Computed values

## amorphous InGaZnO4 of low density (4.75 g/cm³), Zn atom (bonded to 3 O; 3.23 Å from the defect) at an O vacancy (charge +2; the missing O was bonded to 1 In, 1 Ga and 1 Zn; nearest metals Zn at 2.0 Å, In at 2.3 Å, Ga at 2.9 Å, Zn at 3.2 Å and Ga at 3.3 Å)
HSE06 on r2SCAN geometries results
remark: such values missed their lab check; a learned potential made the glass
quadrupole coupling C_Q of ⁶⁷Zn: 51.3 MHz